RbHgPuS3 (Cmcm, #63) | r²SCAN+rVV10 | magnetic moment on the plutonium atom: 4.77 Bohr magnetons
Ta6VFe5 (Cmmm, #65) | r²SCAN | magnetic moment on the vanadium atom: 0.45 Bohr magnetons
Sc4Fe7Ge6 (Im-3m) | r²SCAN | magnetic moment on the scandium atom: -0.24 Bohr magnetons | magnetic moment on the germanium atom: -0.04 Bohr magnetons
Ag2AuF6 (P21/c, #14) | r²SCAN | magnetic moment on the silver atom: 0.31 Bohr magnetons